Computed values

Q: What does r2SCAN on r2SCAN+rVV10 geometries give for one HF molecule in amorphous SiBCN with 8% H (modelled as Si28B24N54C8H10) (at one cell's lowest site, centred 2.08 Å from the nearest atom of the undisturbed glass, closest contact H to N 1.63 Å) (remark: not checked against measurements; the glass is a bond-switching model; for the intact gas, which may also react with the glass)?
A: The incorporation energy relative to the isolated gas species (negative if bound) is -0.56 eV.

Task: estimate the r2SCAN result for an In atom (with a share of the trapped electrons; neighbours O at 2.16, 2.22, 2.26, 2.26 and 2.34 Å; nearest metal Zn at 3.12 Å; 5.85 Å from the defect) at interstitial H (charge -1; as a hydroxyl; nearest metals In at 2.6 Å, In at 2.7 Å, In at 2.8 Å, In at 2.9 Å and In at 2.9 Å) in amorphous In-Zn oxide (In:Zn = 5:1) (remark: a learned potential made the glass; it may ionize in a larger cell; metals trap two of the electrons, and in HSE06 such forms are almost never as stable as charge +1; includes a lasting rearrangement of the glass).
Answer: increase in s-electron count within the atomic sphere relative to the same atom without the defect 0.08

Q: What does harmonic transition-state theory on rev-vdW-DF2 give for the reaction H2* + Cl* → HCl* + H* on Al-terminated θ-CuAl2(001) precovered with 9.6 Cl per nm² (1.46 nm² cell) (remark: this method missed its lab check on clean surfaces' barriers; the surface itself rearranges; the layer has a lower arrangement that the search missed; the barrier may be too high, as the path starts above the reactants' lowest state; may include a further rebuilding of the surface)?
A: The log10 of the backward rate constant in site⁻¹ s⁻¹ at 300 °C and unit coverages is 4.1.

Task: estimate the rev-vdW-DF2 result for the reaction Mo(CH2CHCH2)Cp(CO)* → Mo(CH2CHCH2)(Cp)* + CO* on Mo(111) (remark: this method puts whole depositions too far uphill).
Answer: reaction energy for separately adsorbed reactants and products -0.22 eV

Task: estimate the HSE06 result for F_O in amorphous In-Ga-Zn-O (In:Ga:Zn = 2:3:1) (at an O site originally bonded to Ga at 1.86 Å, Ga at 1.87 Å, In at 2.30 Å) (remark: a learned potential made the glass; not checked against measurements; one site in one model).
Answer: ΔE for filling V_O with ½F2 (q = 0 → +1, E_F = E_CBM, negative if favorable) -4.46 eV and ΔE for filling V_O with ½F2 (q = +2 → +1, E_F = E_CBM, negative if favorable) -4.65 eV

Q: What does B3LYP-D4/C-PCM give for the intermediate in the aqueous cleavage of the Si-O bond of Si(OH)2-O in the ring Si(OH)2O(Si(OH)2O)3 (a cluster model of SiO2) by water (helped by H3PO4) (3 further explicit waters, etchant at 1 mol/L, associative path; at this point: adduct)?
A: The Si–O(leaving group) distance is 1.723 Å.

Q: What does PBEsol give for polar orthorhombic (Pca21) ZrO2 with Ga on 6.25% of the cation sites and compensating vacancies on 1.56% of the O sites ((001) film at 0% biaxial strain, one quasi-random Zr30Ga2O63 cell, single domain, axis 1 the long one and 3 along the polarization as counted from fluorite) (remark: not checked against measurements)?
A: The C44 is 66 GPa, the C55 is 58 GPa and the C66 is 94 GPa.

Task: estimate the PBE0-D3(BJ) result for the gas-phase reaction SnH3(OSiMe3) → SnH2 + SiMe3(OH) (remark: not checked against measurements).
Answer: ΔH^‡(298 K), single step 195.6 kJ/mol and one-step entropy change on activation at 298 K and 1 bar -7 J/(mol K)

Q: What does LAK on r2SCAN geometries give for an O atom (bonded to 4 In; 2.87 Å from the defect) at interstitial H (charge -1; as a hydroxyl; nearest metals Zn at 2.4 Å, In at 2.6 Å, In at 2.7 Å, In at 2.7 Å and In at 2.8 Å) in non-crystalline In–Ga–Zn oxide with [In]:[Ga]:[Zn] = 5:1:3 (remark: such values missed their lab check; a learned potential made the glass; it may ionize in a larger cell; metals trap two of the electrons, and in HSE06 such forms are almost never as stable as charge +1)?
A: The ¹⁷O quadrupolar coupling constant C_Q is -2.63 MHz.

Task: estimate the optB88-vdW//rev-vdW-DF2 result for dissociation of adsorbed CH3C(CH3)NCHC into CH3C(CH2)NCHC* and H* on Si-terminated CoSi2(111) (remark: the same calculation in rev-vdW-DF2 missed its lab check).
Answer: forward activation barrier from the adsorbed reactant 0.85 eV

Task: estimate the r2SCAN+rVV10 result for a surface Ga atom (bonded to 4 O, and to Cl of the adsorbate; 2.1 Å below the adsorbate-free surface's top heavy atom) beside intact adsorbed TiCl4 on InGaZnO4 (amorphous, bare surface) (coverage 0.86 per nm²) (remark: one small patch, and a learned potential made the glass).
Answer: shortest Ga-O bond distance 1.81 Å, max. Ga-O bond distance 1.94 Å and Ga(surface)-Cl(adsorbate) bond distance 2.54 Å

Q: What does ωB97M-V//r2SCAN+rVV10 give for the reaction Ge-H* + Hf(NEtMe)4 → Ge-Hf(NEtMe)3* + HNEtMe (ligand exchange on a hydrogen-ended surface) on Ge(100)-(2×1), with one H on each dimer atom (1.28 nm² cell) (remark: not checked against measurements)?
A: The adsorption energy before reaction, E(adsorbed) − E(separated) is -1.00 eV, the E(separated products) − E(separated reactants) is -0.64 eV, the E_rxn with the gaseous product still adsorbed, relative to the separated reactants is -1.15 eV and the E_des (product) is 0.51 eV.

Q: What does PBEsol on HSE06 geometries give for Cr at the Si position (Cr_Si) in α-quartz O2Si in P3221, no. 154 (charge +1, spin 1/2, about C2 symmetry, nucleus: Si with 4 O at 1.59 to 1.69 Å, 3.15 Å from the atom with the most spin, mean of 2 alike)?
A: The site spin magnetisation (Voronoi-cell integration) is 0.005 electrons.

Task: estimate the DD-PBE0 result for N_O in amorphous In-Ga-Zn-O (In:Ga:Zn = 3:2:1) (at an O site originally bonded to Ga at 1.97 Å, In at 2.12 Å, In at 2.19 Å, In at 2.22 Å, Fermi level at the conduction band minimum, against ½N2 and ½O2) (remark: a learned potential made the glass; not checked against measurements, and a related check on crystals missed; a single hole may be bound too weakly; one site in one model).
Answer: energy of formation for charge state 0 4.73 eV

Task: estimate the RPBE result for near-interfacial V_O in an amorphous HfO2/InGaZnO4 bilayer, both layers amorphous (6.7 Å into the amorphous InGaZnO4 from interface 2, total charge 0, reaction: the O vacancy + H2 → 2 H on its cations) (remark: one path at one site in one model; may include a change elsewhere in the stack; the products have a lower arrangement; not checked against measurements).
Answer: E_FS relative to neutral site + H2(g) 0.95 eV

Q: What does G0W0 from r2SCAN + r2SCAN+rVV10 relaxation energies give for N at an interstitial site (N_i) in greenockite (CdS) (remark: a lower state may be missing; not converged with the cell's size; not checked against measurements)?
A: The (0/-1) charge transition level above the VBM is 2.33 eV.

Q: What does HSE06 on r2SCAN geometries give for an O atom (neighbours Zn at 1.95 Å (which has 4 O), Zn at 2.01 Å (4 O), Zn at 2.08 Å (4 O), Ga at 2.10 Å (4 O); 2.51 Å from the defect) at an O vacancy (charge +1; the missing O was bonded to 2 In, 1 Ga and 1 Zn; nearest metals Ga at 1.8 Å, In at 2.3 Å, In at 2.4 Å, Zn at 2.5 Å and Ga at 3.2 Å) in amorphous In-Ga-Zn oxide (In:Ga:Zn = 2:1:3) (remark: a learned potential made the glass; it may ionize in a larger cell; this form is never the stable one in HSE06)?
A: The s-like net spin within the atom's PAW radius is 0.007 electrons and the spin-up minus spin-down p occupancy of the atom's PAW sphere is 0.030 electrons.

Q: What does RPBE//rev-vdW-DF2 give for the reaction TiCpCl3* + H* → TiCl3* + CpH* on Si-terminated TiSi(210) (axes b < c < a) (remark: this method puts whole depositions too far uphill)?
A: The reaction energy for separately adsorbed reactants and products is 0.43 eV.

Task: estimate the r2SCAN-D4/SMD//B3LYP-D4 result for the aqueous cleavage of the Si-Si bond of SiH2(SiH3)-SiH3 (a cluster model of silicon) by HF (3 further explicit waters, etchant at 1 mol/L, an alternative to the lowest path found, associative path) (remark: this method missed its lab check).
Answer: maximum Gibbs energy rise from the reactants or any minimum to a later transition state at 25 °C 104.9 kJ/mol

Task: estimate the HSE06 result for Sc/P co-doped tetragonal HfO2 (P42/nmc) with 9.38% Sc and 9.38% P on the cation sites (stress-free, one quasi-random Hf26Sc3P3O64 cell) (remark: not checked against measurements; the tetragonal cell is distorted, and is tetragonal only on average).
Answer: pseudocubic lattice parameter, shortest axis 5.014 Å, median of the three pseudocubic lattice parameters 5.118 Å and largest of the three pseudocubic cell lengths 5.179 Å

Q: What does optB88-vdW//rev-vdW-DF2 give for the splitting of surface-bound CH2OH into surface-bound HCHO and one hydrogen adatom on the silicon/titanium-terminated (131) face of C54 TiSi2 (a-axis shortest, c-axis longest) (remark: not checked against measurements)?
A: The reaction energy for separately adsorbed reactants and products is -0.70 eV.

Q: What does r2SCAN give for an O atom (bonded to 1 Ga and 3 Zn; 3.68 Å from the defect) at interstitial H (charge -1; as a hydroxyl; nearest metals Zn at 2.5 Å, Zn at 2.6 Å, Zn at 2.7 Å, Zn at 3.0 Å and Zn at 3.0 Å) in amorphous Ga-Zn-O with Ga:Zn = 1:5 (remark: such values missed their lab check; a learned potential made the glass; it may ionize in a larger cell; metals trap two of the electrons, and in HSE06 such forms are almost never as stable as charge +1)?
A: The ¹⁷O quadrupolar coupling constant C_Q is -2.74 MHz and the electric field gradient asymmetry parameter is 0.38.

Task: estimate the harmonic transition-state theory on optB88-vdW//rev-vdW-DF2 result for dissociation of adsorbed AlCl3F into adsorbed AlCl3 and an adsorbed F atom on Al-terminated γ-TiAl(110) (remark: the same calculation in rev-vdW-DF2 missed its lab check on barriers).
Answer: log10 k_fwd (s⁻¹) at 200 °C 9.9, log10 k_fwd (s⁻¹) at 300 °C 10.5, log10 k_fwd (s⁻¹) at 400 °C 10.9 and log10 of the backward rate constant in site⁻¹ s⁻¹ at 300 °C and unit coverages 10.1

Q: What does harmonic transition-state theory on RPBE//rev-vdW-DF2 give for the bond-breaking step that turns adsorbed SiF2N(CH3)2 into adsorbed SiFN(CH3)2 plus fluorine adatom on Ni/Si-terminated NiSi(111) (remark: the surface itself rearranges; no saddle, as the path falls straight to the products)?
A: The log10 of the backward rate constant in site⁻¹ s⁻¹ at 300 °C and unit coverages is 8.0.